Sr₂TiO₃F₂ (P4/nmm); r2SCAN meta-GGA; ε(0): 17.9
AgCuAl₂Se₄ (I4̄2m); r2SCAN meta-GGA; ε(0): 8.7
ZrVO₄F (C2/m); r2SCAN meta-GGA; ε(0): 15.0
BiO(NO3) (Aem2); r2SCAN and r2SCAN+rVV10; ε(0): 18.3
InGaCr2O6 (R3); r2SCAN+U and HSE06; ε(0): 11.8
SrAgF₆ (P1̄); r2SCAN and HSE06; ε(0): 10.5
RbAuTe (Pmma); r2SCAN and r2SCAN+rVV10; ε(0): 9.0
KH₇C₃O₃ (C2/m); r2SCAN and r2SCAN+rVV10; ε(0): 4.3
Y₂CoPdO₆ (P2₁/c); r2SCAN+U and HSE06; ε(0): 16.3
SnF₃ (Fm3̄m); r2SCAN meta-GGA (remark: has imaginary modes); ε(0): 8.9
Na₂Pd(SeO₄)₂ (P1̄); r2SCAN meta-GGA; ε(0): 5.2
CaY2Ge4O12 (Cmme); r2SCAN meta-GGA; ε(0): 12.2
C6H6Li2O6 (C2/m); r2SCAN and r2SCAN+rVV10; ε(0): 5.9
Ba₂CuZn₂P₃ (P6₃/mmc); r2SCAN meta-GGA; ε(0): 19.9
Ba₃GeO₅ (P4/ncc); r2SCAN meta-GGA; ε(0): 19.1
RuOF (P4₂/m); r2SCAN and HSE06; ε(0): 9.6
Cs2Te2 (Pbam); r2SCAN and r2SCAN+rVV10; ε(0): 8.0
SrVO(PO₄) (C2/c); r2SCAN+U and HSE06; ε(0): 14.0
Hf₂Pt₂GaSb (I4̄2d); r2SCAN meta-GGA; ε(0): 19.3
Cr3O8 (C2/m); r2SCAN+U+rVV10 and HSE06; ε(0): 22.7
Sr₂IrTaO₆ (C2/m); r2SCAN meta-GGA; ε(0): 19.3
ZrV₂Se₄ (Cm); r2SCAN and PBEsol+U; ε(0): 19.1
Rb₂PuO₂Cl₄ (C2/m); r2SCAN+rVV10 and HSE06; ε(0): 5.4
h-thulium orthoferrite; r2SCAN+U and PBEsol+U; ε(0): 15.5
rhombohedral trilithium diindium tris(phosphate); r2SCAN meta-GGA; ε(0): 6.8
beta-cadmium indium selenide (I4̄); r2SCAN and r2SCAN+rVV10; ε(0): 10.1
Mg2SiSe4 (I-42m); r2SCAN and r2SCAN+rVV10; ε(0): 7.1
Ca₆TeSe₅ (C2/m); r2SCAN and r2SCAN+rVV10; ε(0): 11.1
SnNbO4 (Cm); r2SCAN meta-GGA; ε(0): 45.0
rock-salt strontium monosulfide (Fm3̄m); r2SCAN and r2SCAN+rVV10; ε(0): 10.2 [measured: static permittivity 9.4]
Ba₃SrRu₂O₉ (C2/c); r2SCAN and HSE06; ε(0): 23.1
BaGa₂As₂ (P2₁/c); r2SCAN and r2SCAN+rVV10; ε(0): 19.4